DFT results

tetragonal RuLaBa2S5O [I4mm] by HISS (remark: not the ground state; doubtful: it includes the strain energy of another functional's geometry) => ΔE_mix vs. Fm-3m Ba2LaRuO6 and Fm-3m Ba2LaRuS6 2.114 meV atom⁻¹
trigonal CdCa2O3 [P-3m1], (10-10)-oriented surface, film thickness 5.9 Å by MACE-MPA-0 (machine-learned potential) => E_surf 1.32 J m-2